Simulation summary

1. orthorhombic CaGa2La3 (Pmc21, no. 26): r2SCAN meta-GGA plasma frequency 1.61 eV, rms Fermi velocity 1.97 ×10⁵ m/s, resistivity times mean free path 40.5 ×10⁻¹⁶ Ω m², lowest plasma frequency 1.54 eV, highest plasma frequency 1.68 eV, resistivity times mean free path along best axis 37.0 ×10⁻¹⁶ Ω m²